MgTi2Pt9 in #123 by HSE -> average DOS within approximately ±0.4 eV of the Fermi level 0.411 states/eV per atom
PdCu4 in #84 by GGA-PBEsol -> average DOS within approximately ±0.4 eV of the Fermi level 0.323 states/eV per atom
WMo2TiSe8 in #156, uniaxial strain ∥ [11-20]: +1.2% by rVV10 -> average DOS within approximately ±0.4 eV of the Fermi level 0.197 states/eV per atom, total energy per atom referenced to zero strain 1.268 meV/atom, uniaxial tensile stress (negative in compression) 1.548 GPa
Zr4Pt7Ge6 in #229, at a pressure of 10 GPa by AM05 -> average DOS within approximately ±0.4 eV of the Fermi level 0.716 states/eV per atom
Pt5S2Se4Te4 in #156 by LDA -> average DOS within approximately ±0.4 eV of the Fermi level 0.345 states/eV per atom
VHf3S4Te4 in #156, [11-20], [0001] shear strain component = +1.2% by mBEEF (remark: doubtful: the cells may differ in a second way, such as a distortion that only some of them made, so their differences needn't come from the stated change) -> average DOS within approximately ±0.4 eV of the Fermi level 0.294 states/eV per atom, spin polarization P close to the Fermi level 28.94 %, largest on-site spin moment 1.727 μ_B
Cu4ZnCdAl2Te8 in Amm2, +0.5% biaxial strain in the (001) plane by GGA-PBEsol -> average DOS within approximately ±0.4 eV of the Fermi level 0.460 states/eV per atom, total energy per atom referenced to zero strain 0.252 meV/atom, mean biaxial stress (tension positive) 0.207 GPa
VMoAlGe3 in #8, in the VMoSiGe3 lattice by HSE -> average DOS within approximately ±0.4 eV of the Fermi level 0.339 states/eV per atom
Sr4ZnCd in P4/nmm, on the lattice of Ba4ZnCd by vdW-DF-cx -> average DOS within approximately ±0.4 eV of the Fermi level 0.825 states/eV per atom
Zr2VAl3 in #166, antiferromagnetic order between adjacent (10-10) planes by HSE -> average DOS within approximately ±0.4 eV of the Fermi level 0.458 states/eV per atom, largest on-site spin moment 2.075 μ_B
WTiSn2Se8 in #12, +1% biaxial strain parallel to (001), zero out-of-plane strain by vdW-DF-C09 (remark: doubtful: the average over energy may be far from the value at the Fermi level itself, and can even change the other way) -> average DOS within approximately ±0.4 eV of the Fermi level 0.516 states/eV per atom
RhCo3Ni2Al6 in #139 by GGA-PBEsol -> average DOS within approximately ±0.4 eV of the Fermi level 0.536 states/eV per atom, spin polarization P close to the Fermi level -0.41 %, arithmetic mean of the Voigt and Reuss shear moduli 77.04 GPa, aggregate Young's modulus Y (VRH) 203.2 GPa, elastic stiffness coefficient c11 331.4 GPa, elastic stiffness coefficient c12 64.02 GPa
Pd2Ni2SnGe in C2/m by r²SCAN -> average DOS within approximately ±0.4 eV of the Fermi level 0.268 states/eV per atom
MgZr2Pt9 in #123, -1% biaxial strain parallel to (110) by r2SCAN+D3(BJ)+SOC -> average DOS within approximately ±0.4 eV of the Fermi level 0.505 states/eV per atom
Sm2CrMoO8 in I-4m2, +3% uniaxial strain along [001] by r²SCAN -> average DOS within approximately ±0.4 eV of the Fermi level 0.629 states/eV per atom, spin polarization P close to the Fermi level 98.39 %, largest on-site spin moment 5.099 μ_B
Mg2GdAg in #139 by TASK -> average DOS within approximately ±0.4 eV of the Fermi level 0.361 states/eV per atom, largest on-site spin moment 7.181 μ_B